Task: estimate the PBEsol on r2SCAN+rVV10 geometries result for a polar Pca2_1 HfO$_2$(001) slab between the (110) faces of two molybdenum electrodes shorted together (8 cation planes thick, bcc Mo strained to fit the film, abrupt single-domain model, polarization counted from cubic fluorite, with 1/2 O added and 1/2 H added for each outermost cation at its top interface) (remark: not checked against measurements; such voltages were far off in lab checks, mostly with the wrong sign).
Answer: internal bias voltage at zero displacement field (top minus bottom electron barrier height) -0.25 V

Task: estimate the LDA on r2SCAN+rVV10 geometries result for a polar Pca2_1 Hf$_{0.5}$Zr$_{0.5}$O$_2$(001) slab between the (110) faces of two tungsten electrodes shorted together (8 cation planes thick, ordered alloy, bcc W strained to fit the film, abrupt single-domain model, polarization counted from cubic fluorite, with Zr in place of all the outermost cations at its top interface) (remark: not checked against measurements; such voltages were far off in lab checks, mostly with the wrong sign).
Answer: internal bias voltage at zero displacement field (top minus bottom electron barrier height) 0.04 V

Q: What does r2SCAN+rVV10 give for the Mo(110)/w-Al$_{0.67}$Sc$_{0.33}$N(0001)/Mo(110) capacitor in short circuit (8 cation planes thick, ordered alloy with zigzag chains of the rarer cation, bcc Mo strained to fit the film, single domain, with In in place of all the outermost cations at its top interface) (remark: not checked against measurements; an interface reacted; such voltages were far off in lab checks, mostly with the wrong sign)?
A: The internal bias voltage at zero displacement field (top minus bottom electron barrier height) is 0.17 V.

Task: estimate the TASK on r2SCAN+rVV10 geometries result for a shorted capacitor of polar (Pca21) ZrO2 (001) between Ti-ended TiN(111) electrodes (8 cation planes thick, rock-salt TiN strained to fit the film, abrupt single-domain model, polarization counted from cubic fluorite, with 1/2 O added for each outermost cation at its top interface) (remark: not checked against measurements; a band edge is near the Fermi level in r2SCAN+rVV10, so carriers may spill into the film; electrons in the film probably pin an interface's barrier; such voltages were far off in lab checks, mostly with the wrong sign).
Answer: internal bias voltage at zero displacement field (top minus bottom electron barrier height) -0.06 V

Task: estimate the r2SCAN+rVV10 result for a shorted Hf$_{0.5}$Zr$_{0.5}$O$_2$-based FeCAP (Pca21 phase, (001) orientation) with CoSi$_2$(001) electrodes terminated by silicon (8 cation planes thick, ordered alloy, fluorite-type CoSi2 strained to fit the film, abrupt single-domain model, polarization counted from cubic fluorite, with 1/2 H added for each outermost cation at its top interface) (remark: not checked against measurements; the electrode is strained by up to 5.1%; such voltages were far off in lab checks, mostly with the wrong sign).
Answer: internal bias voltage at zero displacement field (top minus bottom electron barrier height) -0.32 V